Computed values

monoclinic HfO₂ (No. 14), C_O, on the O site with 3 Hf neighbours at a mean 2.08 Å, net spin 0 μB at charge +4 and 1 μB at charge +3, in a metastable form at charge +4 / HISS (remark: it has rearranged away from the named sites; from an extrapolated curve; such barriers missed their lab check, and real ones can be far lower) / classical barrier for electron capture at charge state +4 (configuration-coordinate diagram) 1.15 eV
diamond cubic Si (Fd-3m), interstitial Nb, net spin 1 μB at charge 0 and 0 μB at charge -1 / DFT-r2SCAN (remark: such barriers missed their lab check, and real ones can be far lower) / classical barrier for electron capture at charge state 0 (configuration-coordinate diagram) 0.02 eV / Marcus electron-capture barrier, q = 0 0.02 eV / Marcus barrier for hole capture in charge state -1 1.36 eV
4H-SiC (No. 186), Be_C, on the quasi-cubic site of C, net spin 3 μB at charge +1 and 2 μB at charge 0 / DD-r2SCAN (remark: one charge is never the lowest (negative U); the same atoms are lower as another defect; the spin is unsure; from an extrapolated curve; such barriers missed their lab check, and real ones can be far lower) / classical barrier for electron capture at charge state +1 (configuration-coordinate diagram) 1.81 eV / classical hole capture barrier at charge 0 from the configuration coordinate diagram 0.39 eV
quartz (SiO₂) (No. 154), N_O, net spin 1 μB at charge 0 and 0 μB at charge -1 / DFT-HSE06 (remark: from an extrapolated curve; such barriers missed their lab check, and real ones can be far lower) / classical hole capture barrier at charge -1 from the configuration coordinate diagram 1.38 eV
beta-Si₃N₄, Rh_Si, net spin 1 μB at charge 0 and 2 μB at charge -1 / DD-r2SCAN (remark: from an extrapolated curve; such barriers missed their lab check, and real ones can be far lower) / classical hole capture barrier at charge -1 from the configuration coordinate diagram 1.37 eV
monoclinic ZrO2 (P21/c), Al on Zr's site, net spin 1 μB at charge 0 and 0 μB at charge -1 / DD-r2SCAN (remark: the same atoms are lower as another defect; the host also self-traps holes; from an extrapolated curve; such barriers missed their lab check, and real ones can be far lower) / classical hole capture barrier at charge -1 from the configuration coordinate diagram 0.00 eV / Marcus barrier for hole capture in charge state -1 0.00 eV
alpha-Al₂O₃ (No. 167), Cᵢ, net spin 1 μB at charge +1 and 0 μB at charge 0, in a metastable form at charge +1 / DD-r2SCAN (remark: one charge is never the lowest (negative U); a lower electronic state was found; such barriers missed their lab check, and real ones can be far lower) / classical barrier for electron capture at charge state +1 (configuration-coordinate diagram) 2.24 eV / Marcus electron-capture barrier, q = +1 2.26 eV / classical hole capture barrier at charge 0 from the configuration coordinate diagram 2.05 eV / Marcus barrier for hole capture in charge state 0 1.65 eV
wurtzite GaN, Os_Ga, net spin 0 μB at charge +1 and 1 μB at charge 0 / HISS (remark: from an extrapolated curve; such barriers missed their lab check, and real ones can be far lower) / classical barrier for electron capture at charge state +1 (configuration-coordinate diagram) 0.02 eV